DFT results

PdNiRh4Ti2 (Cmmm) | PBEsol | volume: 13.4 Å³ per atom